DFT results

crystal & space group & functional & remark & cell volume per atom [A^3/atom] \\
\hline
FeCoMnNi & P2/m & DFT-PBEsol & not the ground state & 10.4 \\